DFT results

crystal, case, method, remark, site-averaged absolute value of C_Q for ¹⁷O (all O sites) [MHz], ⟨abs(C_Q)⟩ of ¹⁷O over the 83 sites with 3 metal–O bonds each [MHz], ⟨abs(C_Q)⟩ of ¹⁷O over the 19 sites with 4 metal–O bonds each [MHz]
amorphous indium gallium zinc oxide with an atomic ratio of In:Ga:Zn = 1:4:1, "102 O atoms, pristine structure from quench run 3", r2SCAN meta-GGA, such values missed their lab check; a learned potential made the glass, 4.68, 5.04, 3.09